fcc Cu Σ17(410)[001] STGB with a solute In atom, 1 solute atom per 0.79 nm²
functional: r²SCAN
remark: only its sign was checked against measurements
ΔW_sep per solute atom (Rice-Wang), as-cleaved solute site, negative for embrittlement: -0.10 eV
ΔW_sep per unit area, no solute redistribution after cleavage: -0.02 J/m^2

As2Se3 [C2/m], P on As's site, on the 4i site with 3 Se neighbours at a mean 2.47 Å
functional: DD-RSH-CAM
remark: a charge may not be stable; the carriers may be the host's own; this method missed its lab check
transition level ε(2-/4-) measured from the VBM: 0.91 eV
transition level ε(2-/4-) measured down from the CBM: 0.03 eV

a-SiO2 with an OH site density of 4.1 sites/nm², reaction O-H* + Hf(NEtMe)4 → O-Hf(NEtMe)3* + HNEtMe (Hf(NEtMe)4 = tetrakis(ethylmethylamido)hafnium) at a full inhibitor layer of bis(dimethylamino)dimethylsilane (bound by SiMe2(NMe2)2 + H* → SiC4H12N* + C2H7N; 2.1 per nm²), supercell area 1.45 nm², p_gas = 10 Pa
functional: transition-state theory on HSE06-D3(BJ)//r²SCAN+rVV10
remark: not checked against measurements; from a constrained structure, not a true saddle; one patch of a glass that a learned potential made; the slab has a lower form; with estimated vibrations
common logarithm of the net per-site reaction rate in s⁻¹ at 150 °C, competition from other reactions ignored: -9.6
common logarithm of the net per-site reaction rate in s⁻¹ at 250 °C, competition from other reactions ignored: -9.3
common logarithm of the net per-site reaction rate in s⁻¹ at 350 °C, competition from other reactions ignored: -9.0

silicon-I, Au_Si center, q = -1
functional: r²SCAN
remark: rough, as its electronic state depends on the k-points; sensitive to a small gap between the defect's levels
minimum principal value of the onsite force-constant tensor Φii of the gold atom: 8.4 eV/Å²
on-site force constant of Au along the intermediate principal axis: 11.9 eV/Å²
on-site force constant of Au along the stiffest direction: 12.2 eV/Å²

Gd-doped wurtzite Al0.67Sc0.33N with Gd on 8.33% of cation sites, unstressed, disorder represented by a single Al28Sc16Gd4N48 quasirandom cell
functional: r²SCAN+rVV10
static k value perpendicular to the c-axis at fixed strain: 10.23
κ33 (static, fixed strain): 13.92

hydrogenated amorphous silicon-carbon alloy (a-SiC:H) with 42 at.% H (model composition Si40C44H60), one HCl molecule, one cell's bottleneck site, center-to-nearest-atom distance 1.82 Å in the unperturbed glass, closest contact pair H/H at 1.23 Å, evaluated at the saddle point
functional: r²SCAN+rVV10
remark: the glass is a bond-switching model; for the intact gas, which may also react with the glass; a lower path may be missing
overall charge on the molecule by Bader partitioning: -0.08 e
internuclear distance of the molecule's bond: 1.332 Å
maximum host-atom displacement: 1.45 Å
distortion energy of the glass matrix: 0.68 eV

titanium disilicide [#70], Ta_Ti at the (001) stacking fault, 1/4[110] shift, indexed in the cell with c > a > b
functional: RPBE on r²SCAN geometries
remark: not checked against measurements
E_seg at the site nearest the fault plane, negative for binding: -0.052 eV

bare Rh(111), C atom (bonded to 3 H and Al, and to Rh of the surface) of intact adsorbed AlMe2(OiPr), coverage 1.01 per nm²
functional: r²SCAN+rVV10
remark: partly dissociated, with a bond stretched by over 18%; at best metastable, as a reacted form is lower
shortest C–H bond length: 1.09 Å
longest C-H bond distance: 1.11 Å
r(C-Al): 2.33 Å
C–Rh bond length to the surface: 2.14 Å
height z (z = 0 at the top heavy atom of the adsorbate-free surface): 2.2 Å